LaRh2Si2 (lanthanum rhodium silicide) (I4/mmm), (100)-oriented surface, 8.2 Å thick layer | DFT-PBEsol | surface energy γ: 1.75 J/m^2
Pt7Cu5 (C2), Ga substituting for Pt (site 3 of 5), 1 in 21 | hybrid DFT (HSE06) | electronic DOS in a window of about ±0.4 eV centered on the Fermi energy: 0.525 states/eV per atom
Rh-Ni-Ga compound Rh2NiGa3 (P4/mmm), neutral antisite rhodium on the nickel sublattice, supercell of 24 atoms | DFT (r2SCAN) | electronic DOS in a window of about ±0.4 eV centered on the Fermi energy: 0.419 states/eV per atom
Zn3Ta2O8 (zinc tantalum oxide) (C2/c), substitutional phosphorus on the oxygen site (site 4 of 4), 1/16 substitution | DFT-PBEsol | substitutional energy: 5.43 eV